Simulation summary

optB88-vdW//rev-vdW-DF2 run on atomic H adsorbed on Si-terminated CoSi2(111) precovered with 16.1 Si per nm², 1.12 nm² cell (remark: the same calculation in rev-vdW-DF2 missed its lab check on clean surfaces) finished: formation energy E_f with respect to gaseous H2 = -0.41 eV, change in adsorption energy relative to the clean surface (positive = weaker binding) = -0.10 eV
rev-vdW-DF2 run on CH3C(CH2)(CH3)N adsorbed on Mo/Si-terminated tetragonal MoSi2(110) (remark: this method missed its lab check) finished: formation energy w.r.t. CH4(g) + NH3(g) + H2(g) = 1.95 eV
rev-vdW-DF2 run on CH2CHCH2 adsorbed on Ni/Si-terminated NiSi(111) (remark: this method missed its lab check) finished: formation energy with CH4(g) and H2(g) as reference states = 1.17 eV
optB88-vdW//rev-vdW-DF2 run on CH2CH on Co/Si-terminated CoSi(100) (remark: the same calculation in rev-vdW-DF2 missed its lab check) finished: formation energy with CH4(g) and H2(g) as reference states = 1.40 eV
rev-vdW-DF2 run on cyclo-CCCCHCHCH adsorbed on Rh(211) (remark: this method missed its lab check) finished: formation energy with CH4(g) and H2(g) as reference states = 6.17 eV
DD-PBE0 run on interstitial Cl in amorphous In-Ga-Zn-O with an In:Ga:Zn atomic ratio of 5:1:3, at a site where it rests at charge -1 as a chloride ion, with Cl bonded to Zn at 2.49 Å, Zn at 2.72 Å, In at 2.74 Å, Fermi level at the conduction band minimum, against ½Cl2 (remark: a learned potential made the glass; not checked against measurements; one site in one model) finished: energy of formation for charge state -1 = -0.49 eV
r²SCAN run on N_O in amorphous In-Zn oxide (In:Zn = 2:1), O site, pre-defect bonds 1.96/2.04 Å to Zn and 2.13/2.20 Å to In, EF = EC, vs. ½N2 and ½O2 (remark: a learned potential made the glass; not checked against measurements, and a related check on crystals missed; a single hole may be bound too weakly; one site in one model) finished: energy of formation for charge state 0 = 4.80 eV
r2SCAN+rVV10//rev-vdW-DF2 run on RuHCl3 adsorbed on the (100) facet of RuAl with Al as the terminating layer (remark: the same calculation in rev-vdW-DF2 missed its lab check) finished: formation energy, ΔE_form, using solid Ru, HCl gas and H2 gas as references = -4.46 eV
RPBE//rev-vdW-DF2 run on CCO adsorbed on Ru(10-15) (remark: the same calculation in rev-vdW-DF2 missed its lab check) finished: formation energy w.r.t. CH4(g) + H2O(g) + H2(g) = 3.03 eV
r²SCAN run on interstitial H near the interface of HfO2 on In-terminated InP(001), 0.1 Å into the amorphous HfO2 from interface 2, the lower cation-terminated (001) face of InP against HfO2, bonded to 1 O at charge +1, bonded to 1 O at charge -1, Fermi level at the VBM of InP, against H2 molecules (remark: one site in one model; includes a wider rearrangement of the stack; the H stays a proton, with its electrons on the stack's own atoms; not checked against measurements) finished: formation energy for a defect charge of -1 = 1.16 eV
HSE06 (relaxed in HSE06) run on N on O's site in amorphous Ga-Zn oxide (Ga:Zn = 1:1), at an O site originally bonded to Ga at 1.88 Å, Ga at 1.88 Å, Ga at 1.97 Å, Fermi level at the conduction band minimum, against ½N2 and ½O2 (remark: a learned potential made the glass; not checked against measurements, and a related check on crystals missed; one site in one model) finished: energy of formation for charge state +1 = 6.12 eV, energy of formation for charge state 0 = 4.37 eV, energy of formation for charge state -1 = 2.97 eV
rev-vdW-DF2 run on CH3CHCHC* on γ-TiAl(110) with Al termination (remark: this method missed its lab check) finished: formation energy with CH4(g) and H2(g) as reference states = 3.53 eV
HSE06 run on interstitial H in amorphous In-Ga oxide (In:Ga = 1:1), mean over 9 sites with 1 In + 1 Ga around the hydroxyl's O, Fermi level at the conduction band minimum, against ½H2 (remark: a learned potential made the glass; not checked against measurements) finished: energy of formation for charge state +1 = -0.77 eV
HSE06 run on vacant O site near the boundary between non-crystalline Al2O3 and non-crystalline InGaZnO4, 3.8 Å inside amorphous InGaZnO4 from interface 1, site with 3 bonds to Ga, EF set at EV of amorphous InGaZnO4, exchange with O2 molecules (remark: one site in one model; not checked against measurements) finished: formation energy for a defect charge of 0 = 4.35 eV
optB88-vdW//rev-vdW-DF2 run on SiH adsorbed on Si-terminated PtSi(011) (axes b < a < c) (remark: the same calculation in rev-vdW-DF2 missed its lab check) finished: formation energy with SiH4(g) and H2(g) as reference states = -0.19 eV
DD-PBE0 run on self-trapped holes (a peroxide at charge +2) in amorphous Ga-Zn oxide (Ga:Zn = 1:5), on atoms within a few Å of an O site at the top of the valence band, originally bonded to Zn at 1.91 Å, Zn at 1.92 Å, Zn at 2.06 Å, Zn at 2.08 Å, Fermi level at the conduction band minimum, against the perfect film (remark: a learned potential made the glass; not checked against measurements, and a related check on crystals missed; a single hole may be bound too weakly; one site in one model; a lower form of another sort isn't counted) finished: energy of formation for charge state +1 = 2.86 eV